Calculated properties

Y17Bi6ScO36(11-1) surface (space group P1) by r2SCAN → surface energy σ 1.1 J m⁻²
Ni5O8 (space group R-3m), (10-17) surface by r2SCAN (remark: may be polar) → surface energy σ 1.2 J m⁻²